{"formula": "tetragonal Mo1 N1 Nb1", "sg": "No. 129", "case": "(100) surface plane, 12.3 Å thick", "xc": "DFT (r2SCAN)", "average nearest-neighbor distance [Å]": 2.120, "slab thickness between the outermost nuclei [Å]": 10.83, "shortest interatomic contact [Å]": 1.983}
{"formula": "monoclinic Ge1 Si2 Y6 Zn3", "sg": "No. 12", "xc": "DFT (LDA)", "remark": "doubtful: it includes the strain energy of another functional's geometry", "ΔH_f [eV atom⁻¹]": -0.54}
{"formula": "orthorhombic Al1 Co5 Pt1 W1", "sg": "No. 38", "xc": "DFT-PBEsol", "mean atomic volume [Å³/atom]": 11.7}
{"formula": "Ti3Si4C7", "sg": "R3m", "case": "Ge substituting for C (site 3 of 7), 3.57% Ge", "xc": "DFT (r2SCAN)", "cell length a [Å]": 3.191, "lattice parameter c [Å]": 56.15, "average distance from the impurity site to the 4 nearest atoms [Å]": 2.293, "volume change per atom [%]": 2.590}
{"formula": "Li3TbBi2", "sg": "P-3m1", "case": "(10-10) surface, 8.0 Å film", "xc": "DFT-PBEsol", "magnetic moment [μB/atom]": 0.98}
{"formula": "trigonal Cd4 Hg2 Se5 Te1", "sg": "No. 156", "case": "In incorporated on the Cd sublattice (site 4 of 4), substituted fraction x = 1/16", "xc": "DFT (r2SCAN)", "calculated E_gap (HOMO-LUMO) [eV]": 0.000}
{"formula": "In4Ga2B2As7N", "sg": "Cm", "case": "middle pair", "xc": "SCAN+rVV10", "remark": "doubtful: it includes the strain energy of another functional's geometry", "pair interaction energy (negative = attractive) [eV]": -1.331}
{"formula": "tetragonal Ga2 Mg1 N4 Si1", "sg": "No. 121", "case": "In incorporated on the Ga sublattice, substituted fraction x = 1/10", "xc": "DFT (LDA)", "remark": "doubtful: it includes the strain energy of another functional's geometry", "substitution energy E_sub [eV]": 1.47}
{"formula": "orthorhombic Cl3 In1 K2", "sg": "No. 71", "xc": "DFT-PBEsol", "polycrystalline shear modulus in the Voigt-Reuss-Hill approximation [GPa]": 8.56, "isotropic Young's modulus in the Voigt–Reuss–Hill (VRH) scheme [GPa]": 22.48, "Poisson's ratio (Hill)": 0.314, "longitudinal wave speed c_L in a polycrystal [km s⁻¹]": 3.412, "v_t (polycrystal) [km s⁻¹]": 1.778, "Debye temperature from elastic wave velocities [K]": 189.4}
{"formula": "monoclinic La8 P1 Sb1 Te6", "sg": "No. 12", "xc": "DFT-PBEsol", "theoretical density [g/cm³]": 6.587, "average nearest-neighbor distance [Å]": 3.120, "cell length a [Å]": 29.66, "b-axis length [Å]": 4.451, "lattice parameter c [Å]": 7.777, "conventional unit cell angle β [deg]": 94.73}
{"formula": "hexagonal Al3 Ru1 Sc2", "sg": "No. 194", "case": "(10-10) surface plane, 4.6 Å thick", "xc": "hybrid DFT (HSE06)", "calculated E_gap [eV]": 0.00}
{"formula": "Ga2AlP3", "sg": "Pm", "case": "neutral Al vacancy (site 1 of 2), 24-atom cell", "xc": "r²SCAN+D3(BJ)-ATM", "remark": "doubtful: the moment doesn't fit the electron count, so bands are partly filled on this k-mesh", "total spin magnetic moment of the cell [Bohr magnetons]": 1.406, "maximum spin magnetic moment on a single atom [Bohr magnetons]": 0.244}
{"formula": "cubic Cr1 Cs2 F6 Na1", "sg": "No. 225", "case": "(110) surface plane, 9.2 Å thick", "xc": "LDA+U", "maximum spin magnetic moment on a single atom [Bohr magnetons]": 2.823}
{"formula": "monoclinic Pd3 Te4", "sg": "No. 12", "case": "neutral Pd vacancy (8-fold site), 28-atom cell, Pd-rich growth conditions", "xc": "DFT-PBEsol", "formation energy [eV]": 0.65}
{"formula": "monoclinic Pb6 S5 Te1", "sg": "No. 10", "case": "(110) surface plane, 3.7 Å thick", "xc": "HSEsol+SOC", "calculated minimum direct band gap [eV]": 0.776}
{"formula": "In8P7N", "sg": "P3m1", "xc": "MACE-MPA-0+D3(BJ) (machine-learned potential)", "InN–InP mixing energy (P63mc endmembers as reference) [meV/atom]": 35.70}